Simulation summary

A neutral vacant O site in TaLaCa₂O₆ (space group No. 148) (30-atom cell, μi = μi(pure element)) was studied in DFT-PBEsol, where its formation enthalpy equals 6.54 eV. Within r2SCAN+rVV10, a neutral Fe-on-I antisite in K2FeO6I (space group Fm-3m) (40-atom cell) (remark: not the ground state) is found to have a total magnetic moment per cell of 25 μB and a largest local magnetic moment (spin contribution) of 4.045 μB. Within DFT-PBEsol, Rh2ZnSn4 (space group R-3m) is found to have a heat of formation of -0.35 eV per atom. A Mn dopant on a Sc site (4-fold site) in Al₃Sc₃N₂O₆ (space group No. 12) (substituted fraction x = 1/6) was studied in DFT (r2SCAN), where its lattice constant a equals 10.14 Å, its lattice constant b equals 5.916 Å, its unit-cell parameter c equals 6.001 Å, its mean distance between the dopant and its 4 nearest neighbours equals 1.976 Å and its relative variation of the volume per atom equals -1.197 %. A neutral N interstitial in Zr6NO2 (space group Pnnm) (36-atom cell) was studied in DFT (r2SCAN), where its DOS within ~0.4 eV of EF equals 0.495 states/eV per atom. A neutral vacant As site (site 3 of 5) in Ga₂In₄PAs₅ (space group No. 6) (24-site supercell) was studied in MN15 (remark: doubtful), where its total magnetic moment per cell equals 0.000 μB and its largest local magnetic moment (spin contribution) equals 0.000 μB. Within hybrid DFT (HSE06), a Ti dopant on a Cr site in Au₂Pd₃Cr (space group No. 10) (substituted fraction x = 1/4) is found to have a DOS within ~0.4 eV of EF of 0.339 states/eV per atom, a near-EF spin polarization of -4.26 %, a total magnetic moment per cell of 3.522 μB and a largest local magnetic moment (spin contribution) of 3.780 μB. The (10-11) surface of TaCo6Ge6 (space group P6/mmm) (11.2 Å film) was studied in DFT (r2SCAN), where its surface energy σ equals 1.66 J/m^2. Ru₃MoGe₄ (space group No. 146) was studied in DFT-PBEsol, where its DOS within ~0.4 eV of EF equals 0.638 states/eV per atom and its RuGe–MoGe mixing energy (P213 endmembers as reference) equals 20.08 meV per atom. A (110) slab of Hg₃Cs₂Ge₂S₈ (space group No. 2) (film thickness 8.0 Å) was studied in DFT-PBEsol, where its calculated electronic band gap equals 1.95 eV. Zn₆AuPt₂ (space group No. 12) was studied in hybrid DFT (HSE06), where its calculated electronic band gap equals 0.00 eV. Within TM, TaVC₂ (space group No. 12) (remark: doubtful: it includes the strain energy of another functional's geometry) is found to have a heat of formation of -0.60 eV per atom.